First-principles data

- O at the Σ5 (210)[001] symmetric tilt grain boundary in bcc W, one solute atom per 0.90 nm²: GGA-PBEsol (remark: the same calculation in r2SCAN missed its lab check) segregation energy from an interstitial site in bulk W (negative if bound) (most stable site) -3.22 eV